When the random-alloy phase of Pd0.524Mg1.476Si in Fm-3m is calculated with DFT (r2SCAN) (remark: The cell didn't keep the structure that is given, since its atoms moved up to 1.1 Å from their sites, so its values are those of a distorted form), the mixing energy per atom (ΔE_mix) is 88.5 meV per atom, the interaction parameter of mixing Ω_mix is 0.687 eV per shared site, the net spin magnetization is 0.00 μB per atom, the ρ is 3.40 g/cm³ and the excess volume over the linear Vegard interpolation between end members is -0.3 %.
When Li_{Zn} in Sr3ZnPdO6 (strontium zinc palladium oxide) in R-3c is calculated with hybrid DFT (HSE06) (remark: further charges may be stable), the (+1/0) CTL above the VBM is 0.41 eV, the (+1/0) CTL below the CBM is 3.42 eV, the (0/-1) CTL above the VBM is 0.46 eV and the (0/-1) CTL below the CBM is 3.36 eV.
We ran r²SCAN+rVV10 on the random-alloy phase of LaP0.511Sb0.489 in Fm-3m and found that its formation enthalpy is -1.63 eV/atom.
When the (100) surface of NbRhIr2 in P4/mmm (ending in half a plane of RhIr over NbIr) is calculated with DFT (r2SCAN), the Rh surface-atom displacement along the outward normal, referenced to the slab center is -0.24 Å and the Ir surface-atom displacement along the outward normal, referenced to the slab center is -0.29 Å.
We ran r²SCAN+rVV10 on Ba5In4Te4S7 (010) in Imm2 (terminated by Te over In, from the bulk band edges) and found that its ionization potential (IP) is 5.47 eV.
We ran r²SCAN with HSE06 band edges on PtP2O6 in Pmna (remark: only lower bounds) and found that its p-type Fermi-level pinning energy relative to the valence band maximum is -1.01 eV.
We ran hybrid DFT (HSE06) on C_{Sb} in Sr2MgBiSb (strontium magnesium bismuth antimonide) in Cmc21 and found that its (0/-1) CTL above the VBM is 0.51 eV and its (0/-1) CTL below the CBM is 0.67 eV.
We ran DFT (r2SCAN) on the (111) surface plane of Ru2TiSi (ruthenium titanium silicide) in Fm-3m (terminated by Ti over Ru) and found that its work function is 3.27 eV.